Calculated properties

trigonal Na2Sn4O9 (P-3c1, no. 165) was studied in r²SCAN+rVV10, where its shear modulus μ equals 68 GPa and its elastic modulus (E) equals 175 GPa.